{"formula": "hydrogenated amorphous silicon-carbon alloy (a-SiC:H) with 42 at.% H (model composition Si₄₀C₄₄H₆₀)", "case": "reaction Si-H + H2S → Si-SH + H2 of one molecule with one Si-H bond, at one 1.51 Å bond picked as typical, with the attacked Si bonded to 1 H and 3 C, and the leaving H to 1 Si", "xc": "transition-state theory on r2SCAN+rVV10", "remark": "not checked against measurements; the glass is a bond-switching model; no tunnelling or back reaction", "lg A at 900 °C (prefactor A in s⁻¹, incl. ZPVE contribution)": 13.2}